Calculated properties

L12 PtPd₃ (#221) by DFT-PBEsol (remark: doubtful) -> energy of mixing from Pd and Pt in the Fm-3m structure -18.22 meV/atom